First-principles data

crystal	case	theory	Zn-O bond distance (bond to the leaving group) [Å]	magnitude of the imaginary frequency ν‡ [cm^-1]	incipient Zn–F bond length [Å]	entering group–reaction centre–leaving group angle [degrees]
first transition state in the aqueous cleavage of the Zn-O bond of Zn(OH)(H2O)2-OSn(OH)3 (a cluster model of an oxide of In, Ga, Zn or Sn, such as IGZO or ITO) by HF with H3O⁺	3 further explicit waters, etchant at 1 mol/L, its parts already together, a path on which the metal first binds the new group; at this point: Zn-F forms	B3LYP-D4/C-PCM	1.978	81	2.707	67